r²SCAN+D4 run on face-centered cubic Pd finished: spin moment of Pd = 0.44 μB